Calculated properties

Ca4AsSbO (#107) | SevenNet-0+D3(BJ) (machine-learned potential) | elastic constant C44 19.06 GPa | Poisson's ratio (Hill average) 0.306 | longitudinal speed of sound in a polycrystal 4.697 km/s | transverse speed of sound in a polycrystal 2.485 km/s | elastic Debye temperature 288.5 K
VMoSTe3 (P3m1) | rVV10 | density of states within about 0.4 eV of the Fermi level 0.353 states/eV per atom | spin polarisation near the Fermi level -15.99 % | largest spin moment on one atom 0.879 μB
aluminum chloride (AlCl3) (#12), sheet, 1 layer | r2SCAN+D3(BJ) | electron affinity 1.97 eV
famatinite Cu3SbS4 (#121), W-on-Sb substitution (W_{Sb}), 1 in 4 | PBEsol | substitution energy -0.54 eV
GaIn4P5 (#160), (11-20)-oriented surface, 4.1 Å film | PBEsol | ionization potential 5.46 eV
Ta2O5 (Cmmm) | r²SCAN | lattice constant a 3.845 Å | lattice constant b 13.06 Å | lattice constant c 3.865 Å | density 7.564 g/cm³ | mean distance to the nearest neighbour 1.936 Å | shortest distance between two atoms 1.903 Å [experiment: Ta2O5 (orthorhombic): density 8 g/cm³]
L10 FeNi (#123), (110)-oriented surface, 7.1 Å film | PBEsol (remark: doubtful: it includes the strain energy of another functional's geometry) | surface energy 2.77 J/m²
GaAl2Sb2As (P3m1), neutral Ga interstitial, 24-atom cell | PBEsol+D3(BJ) | computed gap between filled and empty levels 0.000 eV